Calculations on cubic perovskite CuLaO3 with DFT (r2SCAN) yield a bulk modulus B of 193 GPa. With PBEsol+D3, we obtain for trigonal Ga3InSb2As2 [#156] (remark: without LO-TO splitting) a highest-frequency Γ mode without LO–TO splitting of 253 1/cm.